Simulation summary

compound; symmetry; functional; electron effective mass [m_e]
BeTl3F5; I4/mcm; DFT (r2SCAN); 0.56
NaLaRu2O8; P1; DFT (r2SCAN); 25.00
In2YCsCl6; R3; r²SCAN+rVV10; 0.97
AlY2Li3S6; C2/m; DFT (r2SCAN); 0.50
Tl3OCl; P63/mmc; r²SCAN+rVV10; 0.32
Ag2CaSrCl6; R3; r²SCAN+rVV10; 0.43
C16H17N5O2; Cc; r²SCAN+rVV10; 8.60
YLi3Br6; C2; r²SCAN+rVV10; 1.50
C3H6N2O; I41/a; r²SCAN+rVV10; 2.60
InRhNbLi; F-43m; DFT (r2SCAN); 0.39
C17H12N2; P-1; r²SCAN+rVV10; 5.90
FrLi2As; Pmmn; r²SCAN+rVV10; 0.20